We ran r2SCAN on SrScAl₄ [F4̄3m, cubic] and found that its scandium 3d occupation number per atom is 1.8, its occupied Sc 3d band centre relative to E_F is -1.34 eV, its aluminum 3p occupation number per atom is 2.4 and its occupied Al 3p band centre relative to E_F is -2.99 eV.

When BaRhO₃ [R3̄m, rhombohedral] is calculated with r2SCAN, the shortest Rh–O bond length is 1.98 Å and the shortest Ba–O bond length is 2.87 Å.